Crystal & Space group & Case & Theory & Remark & Result \\
\hline
orthorhombic Ti2N2ClBr & Pmm2, #25 & - & PBE & doubtful & hole effective mass m_h* harmonically averaged over directions 0.305 m₀ \\
rutile GeO2 & P42/mnm & +2% uniaxial strain along [001], other dimensions held & PBEsol & - & hole effective mass m_h* harmonically averaged over directions 1.283 m₀; ΔE vs. the undeformed cell 5.970 meV/atom; longitudinal stress in uniaxial tension (+) or compression (−) 9.889 GPa \\